Computed values

## AmAl2S4 (space group Cccm)
DFT (r2SCAN) results
electron mass (along a): 0.47 m_e
electron mass (along b): 0.48 m_e
electron mass (along c): 1.3 m_e

## Ni2LaSi2N (space group I4/mmm)
DFT (r2SCAN) results
volume: 14 Å³ per atom